DFT results

Within PBE+D3(BJ), a sheet of GeScSbSe4 (two layers, parallel, Se over Se) (remark: doubtful) is found to have an electron work function of 4.87 eV.
Within PET-OMAD-S (machine-learned potential), monoclinic Ga$_{4}$N$_{2}$AsP (space group P2$_{1}$) (superlattice with a 2 + 2 repeat) is found to have a volume per atom of 15.7 Å3/atom.
Within DFT (PBE), tetragonal Ga$_{2}$PSb (space group P-4m2) is found to have a lattice constant a of 4.138 angstrom, a length of lattice vector c of 5.879 angstrom, a density ρ of 4.820 g/cm³, an average nearest-neighbor distance of 2.496 angstrom and an average distance from P to its 4 nearest neighbors of 2.451 angstrom.
Within r2SCAN+rVV10, a sheet of SnS2 is found to have an E$_{vac}$ − E$_{CBM}$ of 5.18 eV.
monoclinic Mg$_{3}$Zn$_{3}$SSe$_{5}$ (space group Cm) (superlattice with a 1 + 1 repeat) was studied in DFT (PBE), where its formation energy equals -0.97 eV atom⁻¹.
Within DFT (LDA), a freestanding sheet of PbGeSe$_{2}$Te is found to have a mean density of states in a window of roughly ±0.2 eV centred on E$_{F}$ of 0.802 states/eV per atom.
A freestanding sheet of CdSiSeTe$_{2}$ was studied in rev-vdW-DF2, where its formation energy equals -0.04 eV atom⁻¹.
Within DFT (r2SCAN), hexagonal BiTeF (space group P6$_{3}$mc) is found to have a volume per atom of 28.0 Å3/atom.
Within DFT (PBE), a freestanding sheet of NiBr$_{2}$ (nickelous bromide) is found to have a magnetization M of 0.67 μ_B/atom.
Within PBE+D3(BJ), a freestanding sheet of NbSSe (bilayer, parallel stacking, Se above a hollow site) (remark: doubtful) is found to have an electron work function of 5.85 eV.
H2CaCdO2Cl2 (space group P3m1) (3 + 3 superlattice) was studied in DFT (r2SCAN), where its formation energy equals -1.81 eV atom⁻¹.
hexagonal Co$_{2}$AgPd (space group P-6m2) (superlattice with a 1 + 1 repeat) was studied in PET-OMat-S (machine-learned potential), where its formation energy equals 0.27 eV atom⁻¹.
rhombohedral Au$_{2}$Bi$_{2}$PNCl$_{2}$ (space group R3m) (superlattice with a 1 + 1 repeat) was studied in rVV10, where its formation energy equals 0.16 eV atom⁻¹.
orthorhombic MnFeCo$_{2}$Pd$_{2}$Ni$_{2}$ (space group Pmmm) (superlattice with a 2 + 2 repeat) was studied in DFT (PBE), where its magnetization M equals 1.37 μ_B/atom.
Within r2SCAN+rVV10, a sheet of WS2 (remark: doubtful: it includes the strain energy of another functional's geometry) is found to have a formation energy of -0.91 eV atom⁻¹.
A freestanding sheet of ZrSSe (bilayer, 180° twist, S on top of Zr) was studied in optB88-vdW (remark: doubtful), where its ionisation energy equals 6.04 eV.